DFT results

Compound & Theory & Remark & ΔG of adsorption at 200 °C and a pressure of 10 Pa, harmonic adsorbate model [eV] & ΔG of adsorption at 300 °C and a pressure of 10 Pa, harmonic adsorbate model [eV] & ΔG of adsorption at 400 °C and a pressure of 10 Pa, harmonic adsorbate model [eV] \\
\hline
MoCl$_3$ adsorbed on the Si-terminated (112) surface of tetragonal MoSi$_2$ & rev-vdW-DF2 & this method missed its lab check on binding energies; some starts fell apart, so it may be short-lived & -3.42 & -3.13 & -2.85 \\
ScI3 adsorbed on Al/Sc-terminated Al3Sc(111) & optB88-vdW//rev-vdW-DF2 & the same calculation in rev-vdW-DF2 missed its lab check on binding energies & -2.24 & -1.96 & -1.68 \\